Simulation summary

crystal & space group & system & method & remark & substitution energy E_sub [eV] \\
\hline
Y₂Co₂Zn & P4/mbm, No. 127 & gallium incorporated on the zinc sublattice, 1 in every 6 substituted & HSE & doubtful: it relaxed to a cell whose proportions differ from the given one's by over 8% & -11.2 \\
Ag₅PO₄Te & P4/nmm, No. 129 & bismuth incorporated on the tellurium sublattice, 1 in every 4 substituted & PET-OMAD-S (machine-learned potential) & - & 0.7 \\
CaAl₂Te₄ & Cccm, No. 66 & germanium incorporated on the aluminum sublattice, 1 in every 12 substituted & PBEsol+D3 & doubtful: it includes the strain energy of another functional's geometry & 1.4 \\
Y₃InS & Cmcm, No. 63 & phosphorus incorporated on the sulfur sublattice, 1 in every 6 substituted & r²SCAN & - & 1.0 \\
Ag2HgSnS3Se & Cm & P substituting for S (site 1 of 2), 1 in 12 & r2SCAN+D3(BJ)-ATM & doubtful: it includes the strain energy of another functional's geometry & 1.4 \\
CsLiTlBi & R3m, No. 160 & antimony incorporated on the bismuth sublattice, 1 in every 8 substituted & r²SCAN & - & -0.2 \\
α-NiMoO4 & C2/m & Pt substituting for Ni (site 2 of 2), 1 in 4 & r²SCAN & - & 3.4 \\
ordered BeSe₀.₅Te₀.₅ & I-42d, No. 122 & iodine incorporated on the selenium sublattice, 1 in every 16 substituted & HSE & doubtful & 3.3 \\
ordered W₀.₂₅Mo₀.₇₅Se₀.₇₅Te₁.₂₅ & P3m1, No. 156 & bromine incorporated on the selenium sublattice (site 2 of 3), 1 in every 9 substituted & rev-vdW-DF2 & - & 0.8 \\
W₂NiB₂ & Immm, No. 71 & sulfur incorporated on the boron sublattice, 1 in every 14 substituted & GGA-PBEsol & - & 2.9 \\
CuIn & C2/m, No. 12 & mercury incorporated on the indium sublattice (next to 6 Cu and 6 In), 1 in every 15 substituted & DFT-LDA & doubtful: it includes the strain energy of another functional's geometry & -0.5 \\
kyanite (Al₂SiO₅) & P-1, No. 2 & cadmium incorporated on the aluminum sublattice (site 2 of 4), 1 in every 8 substituted & SCAN & doubtful: it includes the strain energy of another functional's geometry & 8.3 \\
Cu₂HfSe₃ & P-1, No. 2 & chlorine incorporated on the selenium sublattice (next to 3 Cu and 3 Hf), 1 in every 12 substituted & r2SCAN+rVV10 & - & 0.8 \\
NbS & P3m1, No. 156 & vanadium incorporated on the niobium sublattice, 1 in every 18 substituted & r2SCAN+D3(BJ) & - & 0.3 \\
Cr23C6 & Fm-3m & Mo substituting for Cr (3-fold site), 1 in 23 & r²SCAN & - & 0.6 \\
NbRh & P2/m, No. 10 & titanium incorporated on the niobium sublattice (site 1 of 2), 1 in every 12 substituted & BEEF-vdW & doubtful: it includes the strain energy of another functional's geometry & -0.5 \\